First-principles data

We ran r2SCAN on K<sub>2</sub>O<sub>6</sub>SbTa (P4/mmm) (+2% uniaxial deformation along [110]) and found that its mean transverse strain is -0.460 %. We ran PBE on CsKNO8I (I-4m2) (+1.2% uniaxial strain along [110]) and found that its mean transverse strain is -0.443 %. We ran PBEsol on Cd2SeTe (P3m1) (-3% uniaxial strain along [1-100]) and found that its mean transverse strain is 1.057 %. We ran PBEsol on layered LiTiO2 (R-3m) (+1.6% uniaxial strain along [1-100]) and found that its mean transverse strain is -0.333 %. We ran r2SCAN on Ga2NP (P3m1) (-1.2% uniaxial strain along [0001]) and found that its mean transverse strain is 0.255 %. We ran r2SCAN on wurtzite indium mononitride (-0.75% uniaxial deformation along [1-100]) and found that its mean transverse strain is 0.237 %. When CoMn<sub>2</sub>Pd (P4/mmm) (-2% uniaxial deformation along [001]) is calculated with PBEsol, the mean transverse strain is 0.753 %. We ran PBE on ordered Mg<sub>0.5</sub>Zn<sub>0.5</sub>O (R-3m) (-1.2% uniaxial deformation along [0001]) and found that its mean transverse strain is 0.274 %.